| Formula | System | Functional | Remark | Segregation energy, E_seg = E(segregated) − E(most stable site in bulk Mo) [eV] |
|---|---|---|---|---|
| interstitial C at the asymmetric 40.5° grain boundary (5 -14 3)/(-5 -13 6) (Σ23) in bcc Mo | site ranked 25 of 82 from the most stable by a learned potential, 0.66 solute atoms per nm² | PBEsol | not checked against measurements | -1.60 |